With optB88-vdW//rev-vdW-DF2, we obtain for the Ru adatom on O-precovered Ru(0001) (11.8 O/nm²) (lateral cell area: 1.02 nm²) (remark: the same calculation in rev-vdW-DF2 missed its lab check on clean surfaces) a formation energy with solid elemental Ru as reference of 1.93 eV and a weakening of adsorption relative to the clean surface (positive if weaker) of 0.68 eV.